{"formula": "melt-quenched amorphous ZrTiNbTeOx (Zr:Ti:Nb:Te = 64:8:6:22)", "xc": "r2SCAN+rVV10", "remark": "a learned potential made the glass", "mean Born charge (Nb) [e]": 5.80, "mean Born charge (O) [e]": -2.48, "mean Born charge (Te) [e]": 4.39, "mean Born charge (Ti) [e]": 4.73, "mean Born charge (Zr) [e]": 5.25}
{"formula": "melt-quenched amorphous Si-Zr-B-O-N (cation ratio Si:Zr:B = 67:24:9, N/(N+O) = 0.16)", "xc": "r2SCAN+rVV10", "remark": "a learned potential made the glass", "mean Born charge (B) [e]": 2.21, "mean Born charge (N) [e]": -2.20, "mean Born charge (O) [e]": -1.91, "mean Born charge (Si) [e]": 3.38, "mean Born charge (Zr) [e]": 4.49}
{"formula": "melt-quenched amorphous HfYSiOx (Hf:Y:Si = 50:26:24)", "xc": "r2SCAN+rVV10", "remark": "a learned potential made the glass", "mean Born charge (Hf) [e]": 4.78, "mean Born charge (O) [e]": -2.25, "mean Born charge (Si) [e]": 3.43, "mean Born charge (Y) [e]": 3.87}
{"formula": "melt-quenched amorphous La-Al-O-N (cation ratio La:Al = 61:39, N/(N+O) = 0.05)", "xc": "r2SCAN+rVV10", "remark": "a learned potential made the glass", "mean Born charge (Al) [e]": 2.60, "mean Born charge (La) [e]": 4.02, "mean Born charge (N) [e]": -2.60, "mean Born charge (O) [e]": -2.35}
{"formula": "melt-quenched amorphous HfLuOx (Hf:Lu = 73:27)", "xc": "r2SCAN+rVV10", "remark": "a learned potential made the glass", "mean Born charge (Hf) [e]": 4.90, "mean Born charge (Lu) [e]": 3.76, "mean Born charge (O) [e]": -2.46}
{"formula": "amorphous Al60Si40 oxide", "xc": "r2SCAN+rVV10", "remark": "a learned potential made the glass", "mean Born charge (Al) [e]": 2.73, "mean Born charge (O) [e]": -1.71, "mean Born charge (Si) [e]": 3.16}
{"formula": "melt-quenched amorphous Hf-Y-Al-Zr-O-N (cation ratio Hf:Y:Al:Zr = 40:23:21:16, N/(N+O) = 0.07)", "xc": "r2SCAN+rVV10", "remark": "a learned potential made the glass", "mean Born charge (Al) [e]": 2.93, "mean Born charge (Hf) [e]": 4.82, "mean Born charge (N) [e]": -2.98, "mean Born charge (O) [e]": -2.42, "mean Born charge (Y) [e]": 3.88, "mean Born charge (Zr) [e]": 4.95}
{"formula": "melt-quenched amorphous ZnGaAlOx (Zn:Ga:Al = 54:29:17)", "xc": "r2SCAN+rVV10", "remark": "a learned potential made the glass", "mean Born charge (Al) [e]": 2.73, "mean Born charge (Ga) [e]": 2.83, "mean Born charge (O) [e]": -1.96, "mean Born charge (Zn) [e]": 2.07}
{"formula": "melt-quenched amorphous Ge–As–Se (35 at.% Ge, 30 at.% As and 35 at.% Se)", "xc": "r2SCAN+rVV10", "remark": "a learned potential made the glass", "mean Born charge (As) [e]": -0.24, "mean Born charge (Ge) [e]": 1.94, "mean Born charge (Se) [e]": -1.80}
{"formula": "melt-quenched amorphous silicon germanium oxide (Ge/(Si+Ge) = 0.44)", "xc": "r2SCAN+rVV10", "remark": "a learned potential made the glass; the cells have voids", "mean Born charge (Ge) [e]": 3.21, "mean Born charge (O) [e]": -1.62, "mean Born charge (Si) [e]": 3.28}
{"formula": "amorphous Si50La33Ti17 oxide", "xc": "r2SCAN+rVV10", "remark": "a learned potential made the glass", "mean Born charge (La) [e]": 4.08, "mean Born charge (O) [e]": -2.03, "mean Born charge (Si) [e]": 3.36, "mean Born charge (Ti) [e]": 4.17}
{"formula": "melt-quenched amorphous ZnGaSnOx (Zn:Ga:Sn = 46:32:22)", "xc": "r2SCAN+rVV10", "remark": "a learned potential made the glass", "mean Born charge (Ga) [e]": 2.95, "mean Born charge (O) [e]": -2.03, "mean Born charge (Sn) [e]": 3.93, "mean Born charge (Zn) [e]": 2.15}